Crystal	System	Method	Remark	Residual energy change ΔE (relaxed slab and departed species at rest minus unperturbed slab and free projectile) [eV]
H-Si(100)(2×1) with one Si-H bond on each dimer atom	one impact of a neutral 50 eV Ar atom, incident at 55° from the normal, on a line that passes 1.07 Å from H 1.4 Å above the top and 1.85 Å from Si at the top, slab at 0 K	r2SCAN+rVV10 on r2SCAN geometries	not checked against measurements; a longer run might end differently; one trajectory, not a mean	10.18